First-principles data

Compound & Space group & Case & Functional & Remark & Result \\
\hline
TaNbSi2 & R-3m & - & GGA-PBE & - & density of states within about 0.2 eV of the Fermi energy 0.638 states/eV per atom; avg. Fermi velocity v_F 4.923 10⁵ m/s \\
cubic NbN & F4̄3m & keeping the HfN lattice & GGA-PBE & - & density of states within about 0.2 eV of the Fermi energy 0.783 states/eV per atom \\
cubic InPdK & F4̄3m & external pressure of 1.5 GPa & GGA-PBEsol & - & density of states within about 0.2 eV of the Fermi energy 0.505 states/eV per atom; avg. Fermi velocity v_F 5.394 10⁵ m/s \\
rhombohedral Mo₂Zr₃N₅ & R3̄m & external pressure of 2 GPa & WC & - & density of states within about 0.2 eV of the Fermi energy 0.488 states/eV per atom \\
tetragonal NbZrPbBaO₆ & P4mm & - & GGA-PBE & - & density of states within about 0.2 eV of the Fermi energy 0.281 states/eV per atom \\
rhombohedral In₂TeS & R3̄m & - & SCAN & - & density of states within about 0.2 eV of the Fermi energy 0.484 states/eV per atom; avg. Fermi velocity v_F 7.117 10⁵ m/s \\
cubic YH₂ & Fm3̄m & keeping the LaH₂ lattice & DFT-LDA & - & density of states within about 0.2 eV of the Fermi energy 0.296 states/eV per atom; avg. Fermi velocity v_F 5.303 10⁵ m/s \\
hexagonal AlInTi₄O₂ & P6̄m2 & +0.8% (101̄0) biaxial strain & optB88-vdW & - & density of states within about 0.2 eV of the Fermi energy 0.685 states/eV per atom \\
trigonal GaBPAs & P3m1 & -2.4% (0001) biaxial strain & r²SCAN+D4 & - & density of states within about 0.2 eV of the Fermi energy 0.081 states/eV per atom; strain energy 14.49 meV per atom; direction-averaged in-plane stress σ_ip (positive for tension) -5.913 GPa \\
stannite SnFeCu₂S₄ & - & uniaxial strain ∥ [110]: +4.5% & GGA-PBE & - & density of states within about 0.2 eV of the Fermi energy 0.338 states/eV per atom; spin polarization near E_F -58.43 %; largest local spin magnetic moment μ_spin 3.072 μB; strain energy 9.238 meV per atom; uniaxial tensile stress (negative in compression) 3.285 GPa \\
hexagonal CuEuP & P6₃/mmc & - & GGA-PBEsol & doubtful & density of states within about 0.2 eV of the Fermi energy 0.836 states/eV per atom; spin polarization near E_F 92.67 % \\
C54 TiSi2 & Fddd & +1.5% biaxial strain in the (010) plane & GGA-PBE & - & density of states within about 0.2 eV of the Fermi energy 0.384 states/eV per atom; strain energy 8.310 meV per atom; direction-averaged in-plane stress σ_ip (positive for tension) 5.987 GPa \\
tetragonal PbSnBa₂O₆ & P4/mmm & -1% (100) biaxial strain & PBE+D3(BJ) & doubtful & density of states within about 0.2 eV of the Fermi energy 0.030 states/eV per atom \\
tetragonal MoW₇ & P4̄m2 & - & TPSS & doubtful & density of states within about 0.2 eV of the Fermi energy 0.389 states/eV per atom \\
rutile-type RuO₂ & - & - & WC & - & density of states within about 0.2 eV of the Fermi energy 0.565 states/eV per atom \\
MoCoZn2 & P4/mmm & +6.75% shear strain between [001] and [110] & r2SCAN meta-GGA & - & density of states within about 0.2 eV of the Fermi energy 0.400 states/eV per atom; avg. Fermi velocity v_F 5.361 10⁵ m/s; spin polarization near E_F -7.86 %; largest local spin magnetic moment μ_spin 1.762 μB \\
orthorhombic AuSbSSe & Amm2 & external pressure of 1 GPa & GGA-PBEsol & - & density of states within about 0.2 eV of the Fermi energy 0.237 states/eV per atom; avg. Fermi velocity v_F 8.294 10⁵ m/s \\
Hf4NbN5 & R-3m & - & rev-vdW-DF2 & - & density of states within about 0.2 eV of the Fermi energy 0.302 states/eV per atom \\
monoclinic Cu₃Au₇ & C2 & -1.5% (100) biaxial strain & GGA-PBE & doubtful: the k-mesh, or the interpolation on it, may be too coarse & density of states within about 0.2 eV of the Fermi energy 0.300 states/eV per atom \\
monoclinic ZrHfN₂ & C2/m & uniaxial strain ∥ [010]: -3.6% & GGA-PBE & - & density of states within about 0.2 eV of the Fermi energy 0.304 states/eV per atom; strain energy 17.86 meV per atom; uniaxial tensile stress (negative in compression) -13.70 GPa \\
tetragonal AuCs₂SbI₆ & P4/mmm & - & DFT-LDA & doubtful & density of states within about 0.2 eV of the Fermi energy 0.134 states/eV per atom \\
hexagonal GaN & P6̄m2 & - & DFT-LDA & - & density of states within about 0.2 eV of the Fermi energy 0.289 states/eV per atom; avg. Fermi velocity v_F 4.949 10⁵ m/s \\
Ag3Au3Sn2 & R3m & - & LAK & - & density of states within about 0.2 eV of the Fermi energy 0.227 states/eV per atom \\
Ga3InBi4 & Cm & - & revPBE+D3(BJ) & doubtful & density of states within about 0.2 eV of the Fermi energy 0.068 states/eV per atom \\
tetragonal PbSn₂Nd & P4/mmm & - & GGA-PBE & - & density of states within about 0.2 eV of the Fermi energy 1.748 states/eV per atom; spin polarization near E_F 69.69 %; largest local spin magnetic moment μ_spin 3.152 μB \\
TaO2 & I41/amd & - & WC & - & density of states within about 0.2 eV of the Fermi energy 0.216 states/eV per atom \\
orthorhombic NiMnCoFe & Pmmm & - & LDA (VWN) & - & density of states within about 0.2 eV of the Fermi energy 2.135 states/eV per atom; largest local spin magnetic moment μ_spin 0.000 μB \\
2H-Ag & - & - & RPBE & - & density of states within about 0.2 eV of the Fermi energy 0.278 states/eV per atom; avg. Fermi velocity v_F 13.74 10⁵ m/s \\
monoclinic SnTiTe₄ & P2/m & - & optB88-vdW & - & density of states within about 0.2 eV of the Fermi energy 0.575 states/eV per atom; isotropic shear modulus μ (Hill approximation) 11.37 GPa; polycrystalline Young's modulus (Hill) 30.16 GPa; Poisson's ratio ν_H in the Hill approximation 0.326 \\
monoclinic CoRuSi₂ & P2₁ & sheared by +1.2% between the [010] and [100] axes & GGA-PBEsol & - & density of states within about 0.2 eV of the Fermi energy 0.602 states/eV per atom; spin polarization near E_F -12.36 %; largest local spin magnetic moment μ_spin 0.555 μB; strain energy 0.636 meV per atom; τ 1.398 GPa \\
tetragonal Ru₂CaSrO₆ & I4̄2m & +2% (001) biaxial strain & GGA-PBEsol & - & density of states within about 0.2 eV of the Fermi energy 0.757 states/eV per atom; spin polarization near E_F -23.29 %; largest local spin magnetic moment μ_spin 0.280 μB; strain energy 1.930 meV per atom; direction-averaged in-plane stress σ_ip (positive for tension) 1.091 GPa \\
SnMoS4 & P3m1 & - & vdW-DF & - & density of states within about 0.2 eV of the Fermi energy 0.328 states/eV per atom \\